DFT results

* Na₃Ba₂Si₂ [Cmmm]: r²SCAN calculated density 2.62 g/cc, decomposition energy (negative if stable) 28 meV/atom, atomization energy per atom 2.65 eV atom⁻¹, DOS at EF 0.51 per eV per atom